DFT results

the reaction CCHCHCHC* + O* → CCHCHCC* + OH* on Ru(10-15) / RPBE//rev-vdW-DF2 (remark: not checked against measurements) / reaction energy (each species adsorbed separately): 0.53 eV
conversion of adsorbed MoO<sub>2</sub>(CH<sub>3</sub>)Br and adsorbed hydrogen into adsorbed MoO<sub>2</sub>Br and adsorbed CH<sub>4</sub> on Mo(111) / optB88-vdW//rev-vdW-DF2 (remark: this method puts whole depositions too far uphill) / reaction energy (each species adsorbed separately): -0.04 eV